Formula & System & Method & Average transverse effective charge Z*$_T$ of Ho [e] & Average transverse effective charge Z*$_T$ of Hf [e] & Average transverse effective charge Z*$_T$ of O [e] \\
\hline
Ho-doped m-HfO$_2$ (P21/c), 18.8 cat% Ho, with 4.69% compensating O vacancies & relaxed lattice parameters and positions (zero stress), one Hf$_{26}$Ho$_6$O$_{61}$ SQS, no configurational averaging & r2SCAN+rVV10 & 3.87 & 5.04 & -2.53 \\